crystal	symmetry	method	remark	formation energy [eV per atom]	experiment
YCu4Ag intermetallic	F-43m	optB86b-vdW	-	-0.25	-
HfCuPtPd	Pmmm	DFT-r2SCAN	-	-0.65	-
ordered Mg0.75Cd0.25O	P4/nmm	DFT-PBEsol	-	-2.30	-
KSr2O6I	R-3	SevenNet-l3i5 (machine-learned potential)	-	-1.77	-
Hg2Zn3S3Te2	R3m	DFT-r2SCAN	-	-0.49	-
strontium lanthanum silicide SrLaSi4	I-4m2	DFT-HSE06	doubtful: it includes the strain energy of another functional's geometry	-0.53	-
Li2NbAsO6	R-3	DFT-HSE06	-	-2.07	-
Pt2AsTe	P-6m2	DFT-r2SCAN	-	-0.18	-
calcium pyrovanadate	C2/m	DFT-PBEsol	-	-2.86	Ca2V2O7 (P-1): formation enthalpy = -3088.6 kJ/mol (298 K)
magnesium cadmium zinc oxide MgCdZn2O4	I-42m	r2SCAN+D3(BJ)	doubtful: it includes the strain energy of another functional's geometry	-1.81	-
K2CaCdP2	P-4m2	SCAN+rVV10	-	-0.75	-
titanium indium nitride Ti2In2N	R-3m	r2SCAN+SOC	-	-0.94	-